DFT (LDA) predicts that the zinc tin nitride ZnSnN2 [Pca21, No. 29] (remark: doubtful: it includes the strain energy of another functional's geometry) has an E − E(Pna21 ordering) of 78.63 meV/atom.